According to LAK on r²SCAN geometries, a Zn atom (bonded to 5 O; 3.90 Å from the defect) at an O vacancy (charge 0; the missing O was bonded to 2 In and 2 Zn; nearest metals In at 1.6 Å, In at 1.9 Å, Zn at 2.3 Å, Zn at 2.7 Å and Zn at 2.9 Å) in amorphous In-Ga-Zn oxide (In:Ga:Zn = 5:1:6) (remark: such values missed their lab check; a learned potential made the glass; the sign means little, as η is near 1) has a quadrupole coupling C_Q of ⁶⁷Zn of -14.1 MHz.
According to HSE06 on r²SCAN geometries, a Zn atom (bonded to 4 O; 2.58 Å from the defect) at interstitial H (charge -1; as a hydroxyl; nearest metals Zn at 2.3 Å, Zn at 2.3 Å, Ga at 2.4 Å, Zn at 2.4 Å and Zn at 2.6 Å) in amorphous Ga-Zn-O with Ga:Zn = 1:5 (remark: such values missed their lab check; a learned potential made the glass; it may ionize in a larger cell; metals trap two of the electrons, and in HSE06 such forms are almost never as stable as charge +1) has a quadrupole coupling C_Q of ⁶⁷Zn of 27.0 MHz.
According to HSE06 on r²SCAN geometries, a Zn atom (neighbours O at 1.81, 1.86 and 2.01 Å; nearest metal In at 2.82 Å; 2.73 Å from the defect) at an O vacancy (charge +2; the missing O was bonded to 1 Ga and 2 Zn; nearest metals Zn at 2.0 Å, Ga at 2.4 Å, Zn at 2.7 Å, Zn at 2.8 Å and Ga at 3.3 Å) in amorphous In-Ga-Zn oxide (In:Ga:Zn = 2:1:3) (remark: such values missed their lab check; a learned potential made the glass; includes a lasting rearrangement of the glass; the sign means little, as η is near 1) has a quadrupole coupling C_Q of ⁶⁷Zn of -49.1 MHz and a field-gradient asymmetry η of 0.97.
At the DFT-r2SCAN level, a Zn atom (bonded to 4 O; 3.86 Å from the defect) at an O vacancy holding one H (charge +1; as H on metal; the missing O was bonded to 4 Zn; nearest metals Zn at 1.9 Å, Zn at 2.0 Å, Zn at 2.1 Å, Zn at 2.1 Å and Zn at 3.5 Å) in amorphous In-Zn-O with In:Zn = 1:5 (remark: such values missed their lab check; a learned potential made the glass) shows a quadrupole coupling C_Q of ⁶⁷Zn of 14.7 MHz and a field-gradient asymmetry η of 0.45.
According to r²SCAN with semicore states, a Zn atom (bonded to 4 O at 1.94 to 2.17 Å) in amorphous In-Zn-O with In:Zn = 1:3 (quenched sample no. 5, free of defects) (remark: such values missed their lab check; a learned potential made the glass) has a quadrupole coupling C_Q of ⁶⁷Zn of 28.1 MHz.
According to LAK on r²SCAN geometries, a Zn atom (bonded to 4 O; 2.74 Å from the defect) at interstitial H (charge +1; as a hydroxyl; nearest metals In at 2.6 Å, In at 2.6 Å, In at 2.6 Å, Zn at 2.7 Å and Zn at 3.0 Å) in amorphous InGaZnO4 (cooled at 3 K/ps) (remark: such values missed their lab check; a learned potential made the glass) has a quadrupole coupling C_Q of ⁶⁷Zn of 19.3 MHz.
At the r²SCAN with semicore states level, a Zn atom (bonded to 5 O at 1.95 to 2.37 Å) in amorphous Ga-Zn-O with Ga:Zn = 1:2 (quenched sample no. 5, free of defects) (remark: such values missed their lab check; a learned potential made the glass) shows a quadrupole coupling C_Q of ⁶⁷Zn of 35.8 MHz.
According to DFT-r2SCAN, a Zn atom (bonded to 4 O; 2.76 Å from the defect) at an O vacancy holding two H (charge +2; as one H on metal and a hydroxyl; the missing O was bonded to 1 In, 1 Ga and 1 Zn; nearest metals Ga at 2.1 Å, Zn at 2.2 Å, In at 2.7 Å, Ga at 2.8 Å and Zn at 3.1 Å) in amorphous oxide with a metal composition of In:Ga:Zn = 1:4:1 (remark: such values missed their lab check; a learned potential made the glass) has a quadrupole coupling C_Q of ⁶⁷Zn of 30.8 MHz and a field-gradient asymmetry η of 0.68.
According to LAK on r²SCAN geometries, a Zn atom (bonded to 4 O at 1.93 to 2.00 Å) in amorphous In-Zn-O with In:Zn = 1:2 (quenched sample no. 6, free of defects) (remark: such values missed their lab check; a learned potential made the glass) has a quadrupole coupling C_Q of ⁶⁷Zn of -4.9 MHz.
At the r²SCAN with semicore states level, a Zn atom (bonded to 5 O at 2.02 to 2.22 Å) in amorphous Ga-Zn-O with Ga:Zn = 1:1 (quenched sample no. 5, free of defects) (remark: such values missed their lab check; a learned potential made the glass) shows a quadrupole coupling C_Q of ⁶⁷Zn of 11.4 MHz.
According to HSE06 on r²SCAN geometries, a Zn atom (bonded to 4 O; 2.10 Å from the defect) at an O vacancy (charge +2; the missing O was bonded to 2 In and 1 Zn; nearest metals Zn at 2.1 Å, In at 2.5 Å, In at 2.5 Å, Zn at 2.6 Å and In at 3.4 Å) in amorphous In-Zn-O with In:Zn = 5:1 (remark: such values missed their lab check; a learned potential made the glass) has a quadrupole coupling C_Q of ⁶⁷Zn of 22.5 MHz.
At the HSE06 on r²SCAN geometries level, a Zn atom (bonded to 4 O and 1 H; to 5 O without the defect; 1.72 Å from the defect) at an O vacancy holding two H (charge 0; as two H on metals; the missing O was bonded to 2 In, 1 Ga and 1 Zn; nearest metals Zn at 2.1 Å, Ga at 2.1 Å, In at 2.2 Å, In at 2.3 Å and In at 3.4 Å) in amorphous oxide with a metal composition of In:Ga:Zn = 5:1:3 (remark: such values missed their lab check; a learned potential made the glass) shows a quadrupole coupling C_Q of ⁶⁷Zn of 15.2 MHz.
At the HSE06 on r²SCAN geometries level, a Zn atom (bonded to 5 O; to 4 O without the defect; 3.82 Å from the defect) at interstitial H (charge +1; as a hydroxyl; nearest metals Zn at 2.4 Å, Zn at 2.5 Å, Zn at 2.5 Å, In at 2.8 Å and Zn at 2.9 Å) in amorphous In-Zn-O with In:Zn = 2:1 (remark: such values missed their lab check; a learned potential made the glass) shows a quadrupole coupling C_Q of ⁶⁷Zn of 21.0 MHz.
According to HSE06 on r²SCAN geometries, a Zn atom (bonded to 2 O and 1 H; to 3 O without the defect; 1.48 Å from the defect) at an O vacancy holding one H (charge -1; as H on metal; the missing O was bonded to 1 Ga and 3 Zn; nearest metals Zn at 1.5 Å, Ga at 1.7 Å, Zn at 2.0 Å, Zn at 2.3 Å and Ga at 3.5 Å) in amorphous oxide with a metal composition of In:Ga:Zn = 1:3:6 (remark: such values missed their lab check; a learned potential made the glass; metals trap two of the electrons, and in HSE06 such forms are almost never as stable as charge +1) has a quadrupole coupling C_Q of ⁶⁷Zn of 13.9 MHz.
At the LAK on r²SCAN geometries level, a Zn atom (bonded to 4 O; 3.29 Å from the defect) at an O vacancy (charge 0; the missing O was bonded to 3 In; nearest metals In at 2.0 Å, In at 2.3 Å, In at 2.6 Å, Zn at 3.2 Å and Zn at 3.3 Å) in amorphous In-Zn-O with In:Zn = 1:1 (remark: such values missed their lab check; a learned potential made the glass; it may ionize in a larger cell; the sign means little, as η is near 1) shows a quadrupole coupling C_Q of ⁶⁷Zn of 27.4 MHz.
According to HSE06 on r²SCAN geometries, a Zn atom (bonded to 5 O; 3.56 Å from the defect) at interstitial H (charge +1; as a hydroxyl; nearest metals In at 2.4 Å, In at 2.4 Å, Ga at 2.4 Å, Zn at 2.6 Å and Zn at 3.2 Å) in amorphous In-Ga-Zn oxide (In:Ga:Zn = 3:1:2) (remark: such values missed their lab check; a learned potential made the glass; the sign means little, as η is near 1) has a quadrupole coupling C_Q of ⁶⁷Zn of -12.7 MHz.